First-principles data

Au2 La8 Pt1 (space group No. 12) was studied in PET-MAD-S 1.6 (machine-learned potential) (remark: without LO-TO splitting), where its top zone-centre optical mode equals 120 cm-1.

Au2 Cu8 Ge1 (space group No. 12) was studied in DFT-PBEsol (remark: without LO-TO splitting), where its top zone-centre optical mode equals 240 cm-1.

Within MACE-MPA-0 (machine-learned potential), Ge2 Ni1 Ti1 (space group No. 129) (remark: without LO-TO splitting) is found to have a top zone-centre optical mode of 265 cm-1.

Ag2 Ba1 S2 Se2 Sn1 (space group No. 5) was studied in DFT-PBEsol (remark: without LO-TO splitting), where its top zone-centre optical mode equals 332 cm-1.

Within DFT-PBEsol, FePdP (space group P4/nmm) (remark: without LO-TO splitting) is found to have a top zone-centre optical mode of 443 cm-1.

Ca2 Ga2 Mg2 Sr1 (space group No. 166) was studied in DFT-PBEsol (remark: without LO-TO splitting), where its top zone-centre optical mode equals 245 cm-1.

Pd6 Sn1 Te2 (space group No. 189) was studied in SevenNet-l3i5 (machine-learned potential) (remark: without LO-TO splitting), where its top zone-centre optical mode equals 188 cm-1.

Within PET-OMat-S (machine-learned potential), Ag3 Mg3 Zn2 (space group No. 71) (remark: without LO-TO splitting) is found to have a top zone-centre optical mode of 254 cm-1.